compound  system  functional  remark  result
low-density amorphous InGaZnO4 (5.53 g/cm³)  O atom (neighbours Ga at 1.81 Å (which has 4 O), Zn at 1.92 Å (4 O), In at 2.17 Å (4 O); 3.32 Å from the defect) at an O vacancy (charge 0; the missing O was bonded to 2 In and 1 Ga; nearest metals In at 1.5 Å, Ga at 1.7 Å, In at 2.5 Å, Zn at 3.2 Å and In at 3.5 Å)  DFT (r2SCAN)  such values missed their lab check; a learned potential made the glass  ¹⁷O C_Q 4.19 MHz; quadrupolar asymmetry parameter ηQ 0.81
amorphous In-Ga-Zn oxide (In:Ga:Zn = 4:2:3)  O atom (neighbours Ga at 1.89 Å (which has 4 O), Ga at 2.11 Å (5 O), In at 2.16 Å (5 O), Zn at 2.17 Å (4 O); 1.68 Å from the defect) at an O vacancy (charge +2; the missing O was bonded to 1 In, 1 Ga and 1 Zn; nearest metals Zn at 2.0 Å, Ga at 2.5 Å, In at 2.5 Å, Zn at 3.2 Å and Ga at 3.6 Å)  DFT (r2SCAN)  such values missed their lab check; a learned potential made the glass  ¹⁷O C_Q 2.76 MHz; quadrupolar asymmetry parameter ηQ 0.51
a-In-Ga-O (cation ratio In:Ga = 1:2)  O atom (bonded to 2 In and 2 Ga; to 2 In and 1 Ga without the defect; 3.47 Å from the defect) at interstitial H (charge -1; as a hydroxyl; nearest metals Ga at 2.3 Å, Ga at 2.6 Å, Ga at 2.7 Å, In at 2.8 Å and Ga at 3.1 Å)  HSE06 on r2SCAN geometries  such values missed their lab check; a learned potential made the glass; metals trap two of the electrons, and in HSE06 such forms are almost never as stable as charge +1; includes a lasting rearrangement of the glass  ¹⁷O C_Q -2.64 MHz
amorphous indium gallium zinc oxide with an atomic ratio of In:Ga:Zn = 3:1:2  O atom (bonded to 3 In and 1 Zn; 3.29 Å from the defect) at interstitial H (charge +1; as a hydroxyl; nearest metals Zn at 2.4 Å, In at 2.7 Å, In at 2.7 Å, In at 2.7 Å and Ga at 3.4 Å)  LAK on r2SCAN geometries  such values missed their lab check; a learned potential made the glass  ¹⁷O C_Q 3.37 MHz
amorphous indium gallium zinc oxide with an atomic ratio of In:Ga:Zn = 5:1:3  O atom (bonded to 3 In and 1 Zn; 2.83 Å from the defect) at an O vacancy holding one H (charge +1; as H on metal; the missing O was bonded to 3 In and 1 Zn; nearest metals In at 2.0 Å, In at 2.2 Å, Zn at 2.2 Å, In at 2.7 Å and In at 3.5 Å)  HSE06 on r2SCAN geometries  such values missed their lab check; a learned potential made the glass  ¹⁷O C_Q -1.84 MHz
In2O3 in the amorphous phase  O atom (bonded to 4 In at 2.06 to 2.57 Å), pristine structure from quench run 3  r2SCAN with semicore states  such values missed their lab check; a learned potential made the glass  ¹⁷O C_Q 3.31 MHz
amorphous indium gallium zinc oxide with an atomic ratio of In:Ga:Zn = 2:1:2  O atom (bonded to 2 In, 1 Ga and 1 Zn; 3.23 Å from the defect) at interstitial H (charge +1; as a hydroxyl; nearest metals In at 2.5 Å, Zn at 2.7 Å, In at 2.8 Å, Ga at 2.9 Å and In at 3.1 Å)  HSE06 on r2SCAN geometries  such values missed their lab check; a learned potential made the glass  ¹⁷O C_Q -2.33 MHz
Ga2O3 in the amorphous phase  O atom (bonded to 3 Ga; 3.02 Å from the defect) at an O vacancy holding one H (charge -1; as H on metal; the missing O was bonded to 3 Ga; nearest metals Ga at 1.6 Å, Ga at 1.6 Å, Ga at 2.1 Å, Ga at 3.3 Å and Ga at 3.4 Å)  HSE06 on r2SCAN geometries  such values missed their lab check; a learned potential made the glass; metals trap two of the electrons, and in HSE06 such forms are almost never as stable as charge +1  ¹⁷O C_Q 6.50 MHz
a-In-Zn-O (cation ratio In:Zn = 1:3)  O atom (bonded to 4 Zn at 1.92 to 2.04 Å), pristine structure from quench run 1  HSE06 on r2SCAN geometries  such values missed their lab check; a learned potential made the glass  ¹⁷O C_Q -1.52 MHz
a-In-Zn-O (cation ratio In:Zn = 1:1)  O atom (bonded to 2 In and 2 Zn at 1.98 to 2.38 Å), pristine structure from quench run 3  HSE06 on r2SCAN geometries  such values missed their lab check; a learned potential made the glass  ¹⁷O C_Q 1.68 MHz
amorphous indium gallium zinc oxide with an atomic ratio of In:Ga:Zn = 1:3:2  O atom (neighbours Ga at 1.81 Å (which has 4 O), Ga at 1.82 Å (4 O), Zn at 2.30 Å (5 O); 2.85 Å from the defect) at interstitial H (charge -1; as H on metal; nearest metals Zn at 1.7 Å, Zn at 2.1 Å, Ga at 2.5 Å, In at 3.2 Å and Zn at 3.4 Å)  LAK on r2SCAN geometries  such values missed their lab check; a learned potential made the glass; usually not the lowest form at this charge  ¹⁷O C_Q 4.11 MHz; quadrupolar asymmetry parameter ηQ 0.87